Simulation summary

BiIrBa2N (space group No. 123) by r²SCAN+rVV10 -> average interband dielectric loss factor ε″ over the 800–2500 nm band 14